Calculated properties

| Crystal | Space group | System | Functional | Remark | Surface energy [J/m2] |
|---|---|---|---|---|---|
| Cs₂Ni₃S₄(0 0 1) surface | Fmmm | NSP calculation | r2SCAN meta-GGA | - | 0.06 |
| Mn₃Pd₇(1 0 1̄) surface | C2/m | - | r2SCAN meta-GGA | - | 1.79 |
| Sr2GeN2 | Cmce | (100) surface | r²SCAN+rVV10 | - | 0.63 |
| Zn3MnS4 | P3m1 | (11-21) surface | r²SCAN+rVV10 | may be polar | 0.87 |
| MgIn₂GeN₄(1 0 2) surface | I4̄2m | - | r2SCAN meta-GGA | - | 1.73 |
| Al₂Si₂O₇(1 1 1̄) surface | C2/c | - | r2SCAN meta-GGA | - | 1.12 |
| TaAs | I41md | (105) surface | r2SCAN meta-GGA | - | 2.08 |
| Ca₂AlCrO₅(3 0 1) surface | Ima2 | - | r2SCAN meta-GGA | may be polar | 1.73 |